Computed values

Task: estimate the DFT-PBE result for NiAl$_2$ (P$\bar{3}$m1) (remark: doubtful).
Answer: Fermi-surface average of v$_F$ 5.746 10⁵ m/s

Q: What does r²SCAN+rVV10 give for ZrAl2Pb (Pmm2) (remark: doubtful)?
A: The Fermi-surface average of v$_F$ is 5.043 10⁵ m/s.

Q: What does AM05 give for 4H hexagonal Ag (started as P63/mmc) (remark: doubtful)?
A: The Fermi-surface average of v$_F$ is 13.53 10⁵ m/s.

Q: What does DFT-PBE give for L12 PdCu$_3$ (Pm$\bar{3}$m) (remark: doubtful)?
A: The Fermi-surface average of v$_F$ is 6.323 10⁵ m/s.